First-principles data

formula, symmetry, case, theory, remark, plasma energy of the conductivity under 0.5 eV by DMFT [eV]
TiRuO4, Cmmm, -, "r²SCAN+DMFT at 600 K with no U on the anions, paramagnetic, from the conductivity under 0.5 eV", -, 2.75
Ni2In3SnO8, C2/m, "double counting: following, bands: r2scan, kelvin: 600, wavelength: 5000", "r²SCAN+DMFT at 600 K with no U on the anions, paramagnetic, from the conductivity under 0.5 eV", -, 2.67
TiNb3N4, Pm-3m, -, "r²SCAN+DMFT at 600 K with no U on the anions, paramagnetic, from the conductivity under 0.5 eV", -, 9.09
Fe3AlTe2, P63/mmc, "double counting: fixed, bands: r2scan, kelvin: 600, wavelength: 5000", "r²SCAN+DMFT at 600 K with no U on the anions and a fixed double counting, paramagnetic, from the conductivity under 0.5 eV", -, 2.76
FeCoAs2, Pmn21, "double counting: fixed, bands: r2scan, kelvin: 600, wavelength: 5000", "r²SCAN+DMFT at 600 K with no U on the anions and a fixed double counting, paramagnetic, from the conductivity under 0.5 eV", -, 2.68
Mn5FeAs4, P-4m2, "double counting: fixed, bands: r2scan, kelvin: 600, wavelength: 5000", "r²SCAN+DMFT at 600 K with no U on the anions and a fixed double counting, paramagnetic, from the conductivity under 0.5 eV", -, 2.45
Ni2InO4, Fd-3m, "u: 9.4, double counting: following, bands: r2scan, kelvin: 600, wavelength: 5000", "r²SCAN+DMFT at 600 K with U = 9.4 eV and no U on the anions, paramagnetic, from the conductivity under 0.5 eV", -, 2.33
NbO2, I4_1/amd, "double counting: following, kelvin: 600, wavelength: 633", "r²SCAN+DMFT at 600 K with no U on the anions, paramagnetic, from the conductivity under 0.5 eV", -, 4.74
Zn6Mn5Ge3N14, R3, "double counting: fixed, bands: r2scan, kelvin: 600, wavelength: 5000", "r²SCAN+DMFT at 600 K with no U on the anions and a fixed double counting, paramagnetic, from the conductivity under 0.5 eV", -, 2.45
KCoAs, P4/nmm, "double counting: fixed, bands: r2scan, kelvin: 600, wavelength: 5000", "r²SCAN+DMFT at 600 K with no U on the anions and a fixed double counting, paramagnetic, from the conductivity under 0.5 eV", -, 2.86
Ca2Ti3N5, R-3m, "double counting: following, bands: r2scan, kelvin: 600, wavelength: 5000", "r²SCAN+DMFT at 600 K with no U on the anions, paramagnetic, from the conductivity under 0.5 eV", -, 2.72
Ca3Fe5GaAs6, P1, "double counting: fixed, bands: r2scan, kelvin: 600, wavelength: 5000", "r²SCAN+DMFT at 600 K with no U on the anions and a fixed double counting, paramagnetic, from the conductivity under 0.5 eV", "as a metal, which may be false", 2.96
Fe5AlS8, F-43m, "double counting: fixed, bands: r2scan, kelvin: 600, wavelength: 5000", "r²SCAN+DMFT at 600 K with no U on the anions and a fixed double counting, paramagnetic, from the conductivity under 0.5 eV", -, 1.94
TlFeO3, Pnma, "double counting: following, bands: pbesol, kelvin: 600, wavelength: 633", "PBEsol+DMFT at 600 K with no U on the anions, paramagnetic, from the conductivity under 0.5 eV", "as a metal, which may be false", 1.64
MnFeB3, Cmcm, -, "r²SCAN+DMFT at 600 K with a fixed double counting, paramagnetic, from the conductivity under 0.5 eV", -, 3.84
ScTiN2, P4/mmm, "double counting: following, bands: r2scan, kelvin: 600, wavelength: 633", "r²SCAN+DMFT at 600 K with no U on the anions, paramagnetic, from the conductivity under 0.5 eV", -, 5.45
Mn5Fe3Si16, Cm, -, "r²SCAN+DMFT at 600 K with a fixed double counting, paramagnetic, from the conductivity under 0.5 eV", -, 2.23
Hf2Co2SnSb, P321, -, "r²SCAN+DMFT at 600 K with no U on the anions and a fixed double counting, paramagnetic, from the conductivity under 0.5 eV", -, 2.02
Cr3O5, C2/c, "double counting: following, bands: r2scan, kelvin: 600, wavelength: 633", "r²SCAN+DMFT at 600 K with no U on the anions, paramagnetic, from the conductivity under 0.5 eV", -, 1.54
MnAuSn, F-43m, "double counting: fixed, bands: r2scan, kelvin: 600, wavelength: 5000", "r²SCAN+DMFT at 600 K with a fixed double counting, paramagnetic, from the conductivity under 0.5 eV", -, 3.70
Mn3Fe2Ge3, P6_3/mcm, "double counting: fixed, kelvin: 600, wavelength: 532", "r²SCAN+DMFT at 600 K with a fixed double counting, paramagnetic, from the conductivity under 0.5 eV", -, 3.45
FePdPtTiO6, Cccm, "double counting: following, bands: pbesol, kelvin: 600, wavelength: 633", "PBEsol+DMFT at 600 K with no U on the anions, paramagnetic, from the conductivity under 0.5 eV", "as a metal, which may be false", 0.75
Li2MgMn3GeAs2, P4/nmm, "double counting: fixed, bands: r2scan, kelvin: 600, wavelength: 5000", "r²SCAN+DMFT at 600 K with no U on the anions and a fixed double counting, paramagnetic, from the conductivity under 0.5 eV", -, 2.30
Mn2CrO6, P4_2/mnm, "double counting: following, bands: pbesol, kelvin: 600, wavelength: 633", "PBEsol+DMFT at 600 K with a U on the anions, paramagnetic, from the conductivity under 0.5 eV", "as a metal, which may be false", 0.80